SnCuAuTe3 (space group P2_1/m, monoclinic) was studied in PET-OMAD-S (machine-learned potential) (remark: without LO-TO splitting), where its top zone-centre optical mode equals 219 cm⁻¹.
Within r2SCAN, Na5FCl4 (space group I4/mmm, tetragonal) is found to have a formation energy per atom of -2.14 eV/atom.
Within PBEsol, Al4CoTa2 (space group Cm, monoclinic) is found to have a formation energy per atom of -0.20 eV/atom.
Within PBEsol, uranium borocarbide (space group Cmcm, orthorhombic) (biaxial ε_∥ = +2.4%, (001) plane) is found to have a volume of 11.8 A^3/atom.
Au2Pt9Mn (space group P4/mmm, tetragonal) (biaxial ε_∥ = +1.5%, (100) plane) was studied in r2SCAN+SOC, where its mean density of states in a window of roughly ±0.4 eV centred on E_F equals 0.841 states/eV per atom, its largest atomic spin magnetic moment equals 4.009 μB and its largest orbital moment magnitude on any atom equals 0.017 μB.
Ga2ZnCuAu4 (space group P4/mmm, tetragonal) (using the Rh4CuZnGa2 cell parameters) was studied in PBEsol, where its mean density of states in a window of roughly ±0.2 eV centred on E_F equals 0.217 states/eV per atom.
ordered In0.5Al1.5NP (space group Cmm2, orthorhombic) was studied in HSE06, where its calculated energy band gap equals 0.00 eV.
CoAg2Sr2O2Se2 (space group I4/mmm, tetragonal) was studied in MACE-MPA-0 (machine-learned potential), where its bulk modulus B equals 51 GPa.